formula; case; functional; remark; log10 of the uptake rate on Ru(0001) over that on fluorinated Al2O3 (150 °C); log10 of the uptake rate on Ru(0001) over that on fluorinated Al2O3 (250 °C); log10 of the uptake rate on Ru(0001) over that on fluorinated Al2O3 (350 °C)
bare Ru(0001) compared with amorphous Al2O3 with 7.2 F per nm²; initial uptake of tricarbonyl(2,3-dimethylbutadiene)ruthenium with no inhibitor, precursor pressure at the surface 10 Pa; transition-state theory on rev-vdW-DF2//r2SCAN+rVV10 (no better than guessing on published processes); "this method missed its lab check on sticking probabilities; first steps on ideal surfaces, not a film's selectivity; one patch of a glass that a learned potential made; the slab has a lower form; this approach missed its lab check on selectivity; uptake on Ru(0001) may be too high"; 11.6; 10.3; 9.4